Crystal, Space group, Functional, Result
ordered HgAs1.25P0.75, "P1, #1", r²SCAN, crystallographic density Dx 6.784 g cm⁻³; average nearest-neighbor distance 2.405 Å; lattice parameter a 5.412 Å; unit-cell edge length b 5.625 Å; unit-cell parameter c 10.21 Å; average nearest-neighbor distance around P (CN = 2) 2.326 Å
Mg2ZnGa5, "Cmmm, #65", GGA-PBEsol, crystallographic density Dx 5.519 g cm⁻³; average nearest-neighbor distance 2.862 Å; lattice parameter a 5.737 Å; unit-cell edge length b 8.381 Å; unit-cell parameter c 5.790 Å; mean Mg-site bond distance (CN = 12) 2.909 Å